{"compound": "L12 Ag3Au", "space_group": "No. 221", "method": "PET-OMat-S (machine-learned potential)", "polycrystalline longitudinal elastic wave velocity vl [km s⁻¹]": 3.246, "S-wave velocity of the polycrystalline material [km s⁻¹]": 1.390, "Debye temperature ΘD from the average sound velocity [K]": 179.1}
{"compound": "half-Heusler TaFeSb", "space_group": "F-43m", "method": "SevenNet-l3i5 (machine-learned potential)", "polycrystalline longitudinal elastic wave velocity vl [km s⁻¹]": 4.776, "S-wave velocity of the polycrystalline material [km s⁻¹]": 2.284, "Debye temperature ΘD from the average sound velocity [K]": 293.9}
{"compound": "YHg", "space_group": "Pm-3m", "method": "PET-OMAD-S (machine-learned potential)", "polycrystalline longitudinal elastic wave velocity vl [km s⁻¹]": 3.236, "S-wave velocity of the polycrystalline material [km s⁻¹]": 1.646, "Debye temperature ΘD from the average sound velocity [K]": 188.9}
{"compound": "L12 Pt3Ga", "space_group": "No. 221", "method": "CHGNet 0.3.0 (machine-learned potential)", "polycrystalline longitudinal elastic wave velocity vl [km s⁻¹]": 3.601, "S-wave velocity of the polycrystalline material [km s⁻¹]": 0.900, "Debye temperature ΘD from the average sound velocity [K]": 123.1}
{"compound": "β-NiAl", "system": "with the lattice vectors of IrAl", "method": "MACE-MPA-0 (machine-learned potential)", "polycrystalline longitudinal elastic wave velocity vl [km s⁻¹]": 5.013, "S-wave velocity of the polycrystalline material [km s⁻¹]": 2.695, "Debye temperature ΘD from the average sound velocity [K]": 375.0}
{"compound": "spinel MgRh2O4", "space_group": "Fd-3m", "method": "CHGNet 0.3.0 (machine-learned potential)", "polycrystalline longitudinal elastic wave velocity vl [km s⁻¹]": 5.394, "S-wave velocity of the polycrystalline material [km s⁻¹]": 2.197, "Debye temperature ΘD from the average sound velocity [K]": 327.1}
{"compound": "Cu3Au-type Pt3Zn", "method": "PET-MAD-S 1.6 (machine-learned potential)", "polycrystalline longitudinal elastic wave velocity vl [km s⁻¹]": 4.061, "S-wave velocity of the polycrystalline material [km s⁻¹]": 1.932, "Debye temperature ΘD from the average sound velocity [K]": 263.6}
{"compound": "VIr3", "space_group": "Pm-3m", "system": "on the lattice of TaIr3", "method": "SevenNet-l3i5 (machine-learned potential)", "polycrystalline longitudinal elastic wave velocity vl [km s⁻¹]": 4.573, "S-wave velocity of the polycrystalline material [km s⁻¹]": 2.502, "Debye temperature ΘD from the average sound velocity [K]": 335.6}